{"compound": "an O vacancy near the interface of amorphous SiO2 on amorphous InGaZnO4 (model 2)", "system": "6.4 Å into the amorphous InGaZnO4 from interface 2, total charge +2, reaction: H in the O vacancy + H on a nearby anion → the vacancy + H2", "method": "HISS", "remark": "one path at one site in one model; not checked against measurements", "activation energy of the forward reaction [eV]": 1.37, "reverse reaction barrier [eV]": 0.53, "reaction energy [eV]": 0.83}
{"compound": "the gas-phase dissociative electron attachment e⁻ + MeSO3H → CH3SO3 + H⁻", "system": "parent molecule: methanesulfonic acid", "method": "B2GP-PLYP-D3(BJ)//ωB97X-D3(BJ)", "remark": "not checked against measurements", "minimum energy thermochemically required for the reaction at 0 K [eV]": 4.03}
{"compound": "free-standing ZrO₂ slab (parent phase: polar orthorhombic Pca21, orientation: (111), cation layers: 8)", "system": "polar direction c, 46 Å² surface cell with 1 F⁻ attached to the positive face and 1 O exchanged for F on the negative face", "method": "r2SCAN+rVV10", "remark": "not checked against measurements", "average net cation charge from Bader analysis in cation layer 1, counted from the face with positive bound charge [e]": 2.66, "average net cation charge from Bader analysis in cation layer 2, counted from the face with positive bound charge [e]": 2.68, "average net cation charge from Bader analysis in cation layer 3, counted from the face with positive bound charge [e]": 2.68, "average net cation charge from Bader analysis in cation layer 4, counted from the face with positive bound charge [e]": 2.68, "average net cation charge from Bader analysis in cation layer 5, counted from the face with positive bound charge [e]": 2.68, "average net cation charge from Bader analysis in cation layer 6, counted from the face with positive bound charge [e]": 2.68}
{"compound": "bare α-Al2O3(0001)", "system": "ordered monolayer of the amine C6H7N (R-NH2 → RNH2*, R = phenyl), 3.41 molecules per nm², 2 per cell", "method": "optB88-vdW on rev-vdW-DF2 geometries", "remark": "this kind of calculation missed its lab check; such changes were mostly too negative", "coating-induced vacuum level shift without band bending [eV]": -1.85}
{"compound": "polar o-ZrO₂ co-doped on the cation sublattice with Ca (3.12%) and Ta (6.25%)", "system": "cell relaxed to zero stress, single Zr₂₉Ta₂CaO₆₄ SQS, lowest-energy polarization inversion path found with no imposed uniformity, 32 f.u.", "method": "r2SCAN+rVV10", "remark": "not checked against measurements", "energy barrier for polarization reversal [meV per formula unit]": 34.6}
{"compound": "Nb3Al", "space_group": "Pm-3n", "system": "Nb on Al's site", "method": "r2SCAN + defect scattering theory", "remark": "not checked against measurements; the lattice has imaginary phonons in one or more functionals", "residual resistivity increase per at.% of defects, dilute limit [μΩ cm per at.%]": 17.6}
{"compound": "β-Ga2O3", "space_group": "C2/m", "system": "vacancy of Ga, charge +1, spin 1, on the Ga site with 4 O at a mean 1.84 Å, about C1 symmetry, nucleus: O with 1 O at 1.31 Å and 1 Ga at 2.17 Å, 6.56 Å from the atom with the most spin", "method": "r2SCAN on HSE06 geometries", "remark": "a lower, rearranged state exists; the state is in doubt; in a test radical the isotropic part was over 25% off the all-electron value", "¹⁷O Fermi contact term [MHz]": -39.5, "axial component of the ¹⁷O hyperfine tensor, (A∥ − A_iso)/2 [MHz]": -48.7}
{"compound": "hafnon (hafnium orthosilicate)", "system": "H–H complex (Hᵢ–Hᵢ), charge-state-specific ground-state geometry", "method": "DFT (r2SCAN)", "remark": "not checked against measurements", "minimum principal component of the elastic dipole tensor for q = 0 (positive = expansive) [eV]": 1.1, "second-largest principal component of the elastic dipole tensor for charge state 0 (positive if the defect expands the lattice) [eV]": 3.4, "largest principal value of the elastic dipole tensor in charge state 0 (positive for lattice expansion) [eV]": 9.0}